DFT results

Within LDA, tetragonal Sc2Pd3Ag in P4mm, #99 (remark: doubtful: it includes the strain energy of another functional's geometry) is found to have a formation energy from the elements of -0.69 eV/atom.